First-principles data

* Co on W's site beside an adatom of H in free-standing monolayer 2H-WS2: dielectric-dependent range-separated hybrid r2SCAN (remark: such values missed their lab check) (0/1+) thermodynamic transition level above the valence band edge 0.78 eV, (0/1+) thermodynamic transition level below the conduction band edge 2.14 eV, (+1/0) transition level referenced to vacuum -5.65 eV, (1-/0) thermodynamic transition level above the valence band edge 1.85 eV, (1-/0) thermodynamic transition level below the conduction band edge 1.08 eV, (0/-1) transition level referenced to vacuum -4.58 eV
* free-standing single layer of 1T-SnSe2 with one adsorbed tin atom: r2SCAN+rVV10 (remark: depends on the cell's size; a carrier spreads over the cell; such values missed their lab check) (1+/2+) thermodynamic transition level above the valence band edge 0.16 eV, (1+/2+) thermodynamic transition level below the conduction band edge 0.95 eV, (+2/+1) transition level referenced to vacuum -6.18 eV, (0/1+) thermodynamic transition level above the valence band edge 0.65 eV, (0/1+) thermodynamic transition level below the conduction band edge 0.45 eV, (+1/0) transition level referenced to vacuum -5.69 eV
* monoclinic HfO2, Ar_i center: r2SCAN with HSE06 band edges (remark: the carriers may be the host's own; a lower state may be missing; the host's gap may be too narrow; the carriers probably lie mostly on the host's atoms) (0/2+) thermodynamic transition level above the valence band edge 1.51 eV, (0/2+) thermodynamic transition level below the conduction band edge 4.17 eV, (1-/0) thermodynamic transition level above the valence band edge 5.29 eV, (1-/0) thermodynamic transition level below the conduction band edge 0.40 eV
* baddeleyite (ZrO2), Au_i center: G0W0@r2SCAN + r2SCAN relaxation energies (remark: a lower state may be missing; spin-orbit coupling matters here, and is left out; less sure for a partly filled d or f shell; the carriers may be the host's own; the host's gap may be too narrow; not converged with the cell's size; not checked against measurements) (1-/1+) thermodynamic transition level above the valence band edge 3.69 eV
* zinc-blende SiGe in F-43m, Ni on Si's site, an ordered alloy, net spin 1 μB at charge +1 and 2 μB at charge 0: HSE06 (remark: the same atoms are lower as another defect; the spin is unsure) (0/1+) thermodynamic transition level above the valence band edge 0.04 eV, (0/1+) thermodynamic transition level below the conduction band edge 1.05 eV
* bixbyite Y2O3, P_O center: r2SCAN with HSE06 band edges (remark: an unsure finite-size correction; the host's gap may be too narrow; this method missed its lab check) (1+/5+) thermodynamic transition level above the valence band edge 2.38 eV, (1+/5+) thermodynamic transition level below the conduction band edge 3.27 eV
* AlAs, Be_Al center: r2SCAN with HSE06 band edges + a hydrogenic model with r2SCAN's band mass (remark: this method missed its lab check) (1-/0) thermodynamic transition level above the valence band edge 0.10 eV, (1-/0) thermodynamic transition level below the conduction band edge 1.99 eV
* AlN, P_Al center: HSE06 (remark: the host's gap may be too narrow) (0/2+) thermodynamic transition level above the valence band edge 4.00 eV, (0/2+) thermodynamic transition level below the conduction band edge 1.59 eV, (2-/0) thermodynamic transition level above the valence band edge 4.71 eV, (2-/0) thermodynamic transition level below the conduction band edge 0.89 eV
* 4H-SiC in No. 186, Ca_C center, at the 2b Wyckoff position with 4 Si nearest neighbours, average distance 1.88 Å: HSE06 (remark: a charge may not be stable; the host's gap may be too narrow) (1+/2+) thermodynamic transition level above the valence band edge 1.62 eV, (1+/2+) thermodynamic transition level below the conduction band edge 1.51 eV, (0/1+) thermodynamic transition level above the valence band edge 1.80 eV, (0/1+) thermodynamic transition level below the conduction band edge 1.34 eV, (2-/1-) thermodynamic transition level above the valence band edge 3.01 eV, (2-/1-) thermodynamic transition level below the conduction band edge 0.13 eV
* HfZrO4 in P21, interstitial C, an ordered alloy: HSE06 (remark: a lower state may be missing; the host's gap may be too narrow; this method missed its lab check) (2+/4+) thermodynamic transition level above the valence band edge 2.75 eV, (2+/4+) thermodynamic transition level below the conduction band edge 2.99 eV, (2-/1-) thermodynamic transition level above the valence band edge 3.83 eV, (2-/1-) thermodynamic transition level below the conduction band edge 1.91 eV
* interstitial Co atom in amorphous hydrogenated silicon carbonitride, a-SiCN:H, containing 39 at.% H, lowest-energy site per supercell, averaged over supercells: r2SCAN (remark: not checked against measurements; the glass is a bond-switching model) (1+/2+) thermodynamic transition level above the valence band edge 0.17 eV, (0/1+) thermodynamic transition level above the valence band edge 1.62 eV, (1-/0) thermodynamic transition level above the valence band edge 2.41 eV
* monoclinic As2Se3 in No. 14, B_Se center, occupying 4e with 2 As neighbours at an average 2.41 Å: r2SCAN+rVV10 with HSE06 band edges (remark: a lower state may be missing) (1-/1+) thermodynamic transition level above the valence band edge 0.80 eV, (1-/1+) thermodynamic transition level below the conduction band edge 1.20 eV
* Si, Cr_i center: r2SCAN with HSE06 band edges (remark: a lower state may be missing; less sure for a partly filled d or f shell) (0/1+) thermodynamic transition level above the valence band edge 0.93 eV, (0/1+) thermodynamic transition level below the conduction band edge 0.21 eV [expt.: Si (Fd-3m): defect level above the valence band 0.95 eV (for Cr, donor (0/+), interstitial), defect level below the conduction band 0.23 eV (for Cr, donor, interstitial Cr, DLTS)]
* Sb replacing B next to a vacant N site in a free-standing h-BN monolayer: dielectric-dependent range-separated hybrid r2SCAN (remark: such values missed their lab check) (0/1+) thermodynamic transition level above the valence band edge 2.75 eV, (+1/0) transition level referenced to vacuum -5.10 eV, (1-/0) thermodynamic transition level above the valence band edge 4.96 eV, (0/-1) transition level referenced to vacuum -2.88 eV
* β-Si3N4, V_Si center, total magnetization (μB): 2 for q = 0, 1 for q = -1: r2SCAN (remark: this method missed its lab check) (1-/0) thermodynamic transition level above the valence band edge 0.64 eV, (1-/0) thermodynamic transition level below the conduction band edge 4.35 eV
* hydrogen interstitial embedded in the layer of an unsupported 1T-PtSe2 monolayer: rev-vdW-DF2 (remark: the same atoms are lower as another defect; such values missed their lab check) (0/1+) thermodynamic transition level above the valence band edge -0.20 eV, (0/1+) thermodynamic transition level below the conduction band edge 1.50 eV, (+1/0) transition level referenced to vacuum -6.06 eV